Computed values

We ran SG4 on a (100)-oriented SrBaSi surface (Pnma) (8.4 Å film) (remark: doubtful: it includes the strain energy of another functional's geometry) and found that its γ_surf is 0.58 J/m^2.